CuNi, (001) surface slab, approximately 12 Å thick, with Mn on the outermost Cu sites
functional: GGA-PBEsol
mean distance to the closest neighbouring atom: 2.451 angstrom
geometric thickness (center to center of the outermost atoms): 10.72 angstrom
substituent–host nearest-neighbor distance in the film: 2.497 angstrom

AgBi3Br2O4 in Amm2
functional: r²SCAN
theoretical largest gap near EF: 2.176 eV
theoretical energy gap between occupied and unoccupied states: 2.176 eV

CoMg2RuSb2 in C2/c
functional: HSE
DOS within ~0.4 eV of EF: 0.375 states/eV per atom
spin polarisation near the Fermi level: -5.49 %

AgIn2 in Fm-3m, neutral silver vacancy, 24-atom simulation cell
functional: r²SCAN+rVV10
remark: doubtful
DOS within ~0.4 eV of EF: 0.343 states/eV per atom